Computed values

| Crystal | Space group | Functional | Bulk modulus B$_0$ [GPa] |
|---|---|---|---|
| AcHf$_2$N$_3$ | Immm | r2SCAN meta-GGA | 188 |
| Fe$_9$O$_{10}$ | P-1 | r²SCAN+U | 165 |
| (SF3)(BF4) | Pnma | r²SCAN+rVV10 | 15 |
| TaMo2 | I4/mmm | r2SCAN meta-GGA | 253 |
| SbS | P2$_1$/c | r²SCAN+rVV10 | 13 |
| CsVN$_2$ | Fd-3m | r2SCAN meta-GGA | 116 |
| Th$_3$Mn$_2$Ge$_7$ | Cmmm | r2SCAN meta-GGA | 98 |
| PbDy2Te4 | Pnma | r²SCAN+rVV10 | 41 |
| Sc$_6$SbSe$_3$ | P2$_1$/m | r2SCAN meta-GGA | 69 |
| TiCoNi$_2$ | Cmcm | r2SCAN meta-GGA | 199 |
| Zr$_2$Zn$_2$In | Cmmm | r2SCAN meta-GGA | 110 |
| Sc$_2$RuIn | P4/mmm | r2SCAN meta-GGA | 101 |